{"formula": "Si(100)-(2×1):H with one H per dimer atom", "case": "reaction Si-H* + Ru(EtCp)(dmpd) → Si-Ru(EtCp)* + Hdmpd (Ru(EtCp)(dmpd) = (2,4-dimethylpentadienyl)(ethylcyclopentadienyl)ruthenium), 1.18 nm² cell, gas at 10 Pa", "xc": "transition-state theory on HSE06-D3(BJ)//r²SCAN+rVV10", "remark": "r2SCAN+rVV10 missed its lab check on sticking probabilities; crowded by its periodic images", "Arrhenius activation energy of the surface reaction starting from the adsorbed state at 250 °C [eV]": 1.65, "log k (base 10, k in s⁻¹) for the surface reaction from the adsorbed state at 250 °C": -2.7, "common logarithm of the rate coefficient for the reverse process (per second) at 250 °C": -1.4, "base-10 logarithm of the reactive sticking coefficient, 250 °C": -13.9}
{"formula": "the reaction Ir(EtCp)(cod)* → Ir(cyclo[C(CHCH3)CHCHCHCH])(cod)* + H* on Ir(111) precovered with 7.4 O per nm²", "case": "1.61 nm² cell, cod: 1,5-cyclooctadiene", "xc": "r²SCAN+rVV10//rev-vdW-DF2", "remark": "the same calculation in rev-vdW-DF2 missed its lab check on clean surfaces' barriers; includes a transfer of charge that depends on the cell, and is probably overstated", "forward activation barrier from the adsorbed reactant [eV]": 1.29}